PBE+D3(BJ) predicts that a freestanding sheet of Hf1 Te2 (P-3m1, No. 164) (2 layers) has an electron work function of 4.76 eV.